Calculated properties

[LAK on r2SCAN geometries] a-InGaZnO4 (cooling rate 270 K/ps), O atom (bonded to 1 In, 1 Ga and 1 Zn; 3.79 Å from the defect) at an O vacancy (charge 0; the missing O was bonded to 2 In, 1 Ga and 1 Zn; nearest metals Zn at 1.8 Å, In at 1.9 Å, In at 2.7 Å, Ga at 3.3 Å and Ga at 3.5 Å) (remark: such values missed their lab check; a learned potential made the glass; includes a lasting rearrangement of the glass): nuclear quadrupole coupling constant C_Q of ¹⁷O = 3.31 MHz